Simulation summary

Task: estimate the r²SCAN result for GaCr$_{4}$Se$_{8}$ (F$\bar{4}$3m).
Answer: E$_{f}$ -0.78 eV/atom

Task: estimate the r²SCAN result for Pd$_{6}$CuTe (Fm$\bar{3}$m).
Answer: net magnetic moment μ 0.00 μB per atom

Task: estimate the r²SCAN result for Ag$_{16}$Cd$_{7}$ZrSi$_{8}$O$_{32}$ (P1).
Answer: E$_{f}$ -1.56 eV/atom

Task: estimate the r2SCAN+rVV10 result for La$_{2}$O$_{2}$(O$_{2}$) (C2/m).
Answer: Wulff shape elongation 1.11, flatness of the minimum-surface-energy crystal shape 1.01, area fraction of the dominant facet family in the Wulff shape 55 %, average surface energy of the equilibrium crystal shape 0.95 J m-2, energy of formation for a particle 5 nanometres in size -3.069 eV/atom and sphericity Ψ of the equilibrium particle shape 0.862

Task: estimate the HSE06 result for Ag$_{4}$CdGe$_{2}$S$_{7}$ (Cc).
Answer: net magnetic moment μ 0.00 μB per atom

Task: estimate the r²SCAN result for antipolar orthorhombic ZrO$_{2}$.
Answer: B$_{0}$ 225 GPa
As measured, it has a bulk modulus of 290 GPa (OI).

Q: What does r²SCAN give for Sr3Ga3TaSi2O14 (P321)?
A: The B$_{0}$ is 106 GPa.

Q: What does r2SCAN+rVV10 give for LaBiO$_{3}$ (C2/c)?
A: The B$_{0}$ is 48 GPa.

Task: estimate the r²SCAN result for Cu$_{3}$NbSe$_{4}$ (I$\bar{4}$2m).
Answer: net magnetic moment μ 0.00 μB per atom

Task: estimate the r2SCAN+rVV10 result for the (100) surface of La2ScSi2 (P4/mbm).
Answer: surface energy γ 1.30 J m-2

Q: What does HSE06 give for stannite CuZn$_{2}$InSe$_{4}$?
A: The calculated smallest direct gap is 1.44 eV.

Q: What does r²SCAN give for Cs$_{2}$Pt$_{3}$Se$_{4}$ (Fmmm)?
A: The mass density is 7.19 g/cm^3, the energy relative to competing phases is -18 meV per atom and the cohesive energy E$_{c}$ is 4.01 eV/atom.

Task: estimate the r2SCAN+rVV10 result for AgZn6InTe8 (P-42m).
Answer: mass density 5.78 g/cm^3, energy relative to competing phases 9 meV per atom and cohesive energy E$_{c}$ 2.72 eV/atom

Task: estimate the r²SCAN result for Ho$_{2}$Ir$_{2}$Si (Immm).
Answer: E$_{f}$ -1.05 eV/atom

Task: estimate the r²SCAN result for C14 MgCo2 (P63/mmc).
Answer: average volume per atom 13.2 A^3/atom

Task: estimate the r²SCAN result for Fe3Ni4Ga (I4/mmm).
Answer: modulus of rigidity (G) 80 GPa and Young's modulus of elasticity 210 GPa

Q: What does r²SCAN give for a (100)-oriented surface of SrNiSi$_{3}$ (I4mm)?
A: The E$_{ads}$(H) from r2SCAN is -0.294 eV, the CO adsorption energy using the regularized-restored SCAN (r²SCAN) functional is -1.53 eV and the r2SCAN adsorption energy of H relative to that of CO is 1.23 eV.

Q: What does r²SCAN give for a (011)-oriented surface of HfNb$_{2}$C$_{2}$ (Immm)?
A: The work function φ is 3.55 eV.

Q: What does r²SCAN give for a (110)-oriented surface of ordered Ba$_{0.25}$Sr$_{0.75}$TiO$_{3}$ (I4mm)?
A: The surface energy γ is 1.30 J m-2.

Task: estimate the r²SCAN result for Ti$_{2}$IrAl$_{3}$ (P6$_{3}$/mmc).
Answer: modulus of rigidity (G) 93 GPa and Young's modulus of elasticity 232 GPa

Q: What does r2SCAN+U give for Ni$_{5}$MnO$_{4}$(BO$_{3}$)$_{2}$ (Pnma)?
A: The B$_{0}$ is 190 GPa.

Q: What does r2SCAN+rVV10 give for TlNbF$_{6}$ (R$\bar{3}$)?
A: The modulus of rigidity (G) is 4 GPa and the Young's modulus of elasticity is 10 GPa.

Task: estimate the HSE06 result for ScSbS3 (R3m).
Answer: calculated bandgap energy 1.64 eV

Q: What does r²SCAN give for L12-ordered Cu$_{3}$Ag?
A: The mass density is 9.58 g/cm^3, the energy relative to competing phases is 101 meV per atom, the cohesive energy E$_{c}$ is 3.54 eV/atom and the DOS at the Fermi level is 0.29 per eV per atom.

Q: What does HSE06 give for Zn$_{3}$Ga$_{2}$Se$_{6}$ (C2)?
A: The calculated smallest direct gap is 2.16 eV and the calculated E$_{g}$^SOC is 2.06 eV.

Task: estimate the r2SCAN+rVV10 result for α-MgAgSb.
Answer: mass density 6.36 g/cm^3, energy relative to competing phases 19 meV per atom and cohesive energy E$_{c}$ 2.84 eV/atom

Task: estimate the r²SCAN result for AlWCl$_{8}$ (Cmcm) (remark: the magnetic order is undecided).
Answer: largest atom-resolved magnetic moment 0.54 Bohr magnetons, J$_{s}$ 0.04 T and FM stabilisation energy against the most favourable competing order 0.0 meV per magnetic atom

Q: What does HSE06 give for RbCdBr3 (Pnma)?
A: The calculated bandgap energy is 4.07 eV.

Task: estimate the r²SCAN result for ScIn$_{28}$Ga$_{3}$O$_{48}$ (P$\bar{1}$).
Answer: E$_{f}$ -1.92 eV/atom

Q: What does r2SCAN+rVV10 give for Pb$_{3}$GeSe$_{4}$ (Pm$\bar{3}$m)?
A: The E$_{f}$ is -0.49 eV/atom.

Q: What does DD-RSH-CAM give for Sc2TiO5 (Cmc21)?
A: The calculated bandgap energy is 6.55 eV.

Q: What does r²SCAN give for YTa$_{2}$N$_{4}$ (Pnma)?
A: The mass density is 10.26 g/cm^3, the energy relative to competing phases is 75 meV per atom, the cohesive energy E$_{c}$ is 7.09 eV/atom and the DOS at the Fermi level is 0.28 per eV per atom.